r2SCAN+SOC run on Br2ClRb3 (space group P-3m1, No. 164) finished: calculated band gap = 4.76 eV
DFT-r2SCAN run on BaN2Ti (space group P4/nmm, No. 129), V_Ti×, supercell size: 32 atoms (remark: doubtful) finished: net spin moment of the cell = 4 μB, largest spin moment on one atom = 0.965 μB
DFT-HSE06 run on Cu2IrMg4 (space group R-3m, No. 166) (remark: doubtful: it includes the strain energy of another functional's geometry) finished: formation energy = -0.18 eV/atom
HISS run on N3ScY2 (010) surface (space group Immm, No. 71), d_slab = 4.8 Å finished: electron affinity = 1.62 eV
DFT-r2SCAN run on CN2Ta3 (space group P-6m2, No. 187), O_C, 1/8 substitution finished: lattice constant a = 2.965 Å, lattice constant c = 17.29 Å, mean distance from the doped site to its 6 nearest neighbours = 2.275 Å, change in volume per atom = -0.248 %
GW (G₀W₀@r2SCAN) run on I3Rb (space group Pnma, No. 62), Cs_Rb, 1/8 substitution finished: calculated widest gap near the Fermi level = 3.764 eV, calculated gap between filled and empty levels = 3.764 eV
GW (G₀W₀@PBE) run on O2Sc (space group C2/m, No. 12) finished: calculated smallest direct gap = 5.672 eV
DFT-PBEsol run on Ge2MgSc2 (space group P4/mbm, No. 127) finished: lowest optical phonon at the zone centre (negative if imaginary) = 133.3 cm⁻¹
DFT-PBEsol run on RuSc2Zn2 (101) surface (space group I4/mmm, No. 139), d_slab = 6.3 Å finished: density of states within about 0.2 eV of the Fermi level = 0.789 states/eV per atom
DFT-PBEsol run on O3SnSr (space group C222_1, No. 20), Cl_O (site 1 of 4), 1/24 substitution finished: calculated widest gap near the Fermi level = 1.528 eV, calculated gap between filled and empty levels = 0.000 eV; vs experiment: undoped O3SnSr (orthorhombic perovskite, Pnma): band gap 4.27 eV (indirect)
vdW-DF-cx run on PtSe4Ti, Ta_Ti in a sheet, 1/6 substitution (remark: doubtful: it includes the strain energy of another functional's geometry) finished: substitution energy = 1.41 eV
DFT (LDA) run on Ge4Si9Sn (space group R3m, No. 160), V_Si× (site 8 of 9), supercell size: 42 atoms finished: density of states within about 0.4 eV of the Fermi level = 0.132 states/eV per atom
r2SCAN+SOC run on A15 W (311) surface, d_slab = 5.9 Å finished: density of states within about 0.2 eV of the Fermi level = 0.825 states/eV per atom
DFT-PBEsol run on AlLa2O6Ru (11-20) surface (space group R-3, No. 148), d_slab = 11.1 Å finished: surface energy = 1.36 J/m2
r2SCAN+D4 run on AgAu5 (space group P-6m2, No. 187) finished: density of states within about 0.4 eV of the Fermi level = 0.271 states/eV per atom
DFT-HSE06 run on Ba2MgAs2 (space group Cmc21) finished: calculated band gap = 1.48 eV
DFT-PBEsol run on ScZrRh2 (space group Fm-3m), Nb substituting for Zr, 1 in 8 finished: density of states within about 0.4 eV of the Fermi level = 0.804 states/eV per atom
DFT-HSE06 run on Cd2O5U (space group C2/c, No. 15), N_O (site 2 of 3), 1/20 substitution (remark: doubtful) finished: calculated widest gap near the Fermi level = 2.070 eV
DFT-HSE06 run on SSe3Zn4 (space group Amm2, No. 38), Al_Zn (next to 4 Se), 1/16 substitution finished: calculated widest gap near the Fermi level = 2.457 eV, calculated gap between filled and empty levels = 0.000 eV
DFT-r2SCAN run on rock-salt GaTe (space group Fm-3m), Cd substituting for Ga, 1 in 16 finished: substitution energy = -0.31 eV
PBEsol+DMFT run on A15 IrNb3 finished: largest lasting moment of a d shell in the paramagnet = 0.070 μB, largest instantaneous moment of a d shell = 1.720 μB
HSE12 run on BiGaO3 (space group Cm), neutral Ga-on-Bi antisite, 30-atom cell finished: calculated widest gap near the Fermi level = 4.246 eV, calculated gap between filled and empty levels = 4.246 eV
PET-OMat-S (machine-learned potential) run on Fe4CoGa (space group P4/mmm) finished: volume = 11.8 Å³/atom
HSEsol run on Mg2CdSe2Te (space group Cmc21), (100) surface, 19.6 Å film finished: calculated smallest direct gap = 2.883 eV